Simulation summary

PBEsol run on Ca2CoTeO6 (space group P21/c), (010) face, 8.4 Å film finished: ionization energy = 5.01 eV
PBEsol run on RbLi2BiCl6 (space group R-3), (11-20) surface, 13.1 Å film (remark: doubtful: the cells may differ in a second way, such as a distortion that only some of them made, so their differences needn't come from the stated change) finished: ionization energy = 6.84 eV
HSE06 run on Sr2UCu2S5 (space group C2/m), (010) face, 5.9 Å film (remark: doubtful) finished: ionization energy = 4.33 eV
PBEsol run on MgH2OCl2 (space group Pnma), (100) face, 4.4 Å film finished: ionization energy = 7.27 eV
LDA run on Ba2SbSnP (space group P21/m), (100) face, 7.4 Å film finished: ionization energy = 2.99 eV
HISS run on pyrite-type iron ditelluride (space group Pa-3), (001) face, 6.2 Å film (remark: doubtful: this k-mesh is coarse for a metal) finished: ionization energy = 6.04 eV
LDA run on Hg2Zn3Te5 (space group R3m), (11-20) surface, 8.8 Å film finished: ionization energy = 5.35 eV
r2SCAN+D4 run on Ca3Cu2O5 (space group Immm), (010) face, 3.8 Å film finished: ionization energy = 4.10 eV
vdW-DF run on SrOs2O6 (space group P-31m), (11-20) surface, 10.6 Å film (remark: doubtful: the cells may differ in a second way, such as a distortion that only some of them made, so their differences needn't come from the stated change) finished: ionization energy = 4.58 eV
HSE06 run on BeZn2Te3 (space group P3m1), (11-20) face, 8.4 Å film finished: ionization energy = 5.78 eV
HSE06 run on KTcO3 (space group P21/m), (001) face, 13.0 Å film finished: ionization energy = 4.69 eV
HSE12s run on Ga2TeS, Zn substitutional on Ga (Zn_Ga) (next to 1 Ga, 1 S and 2 Te) in a sheet, 1 in 16 (remark: doubtful) finished: ionization energy = 5.93 eV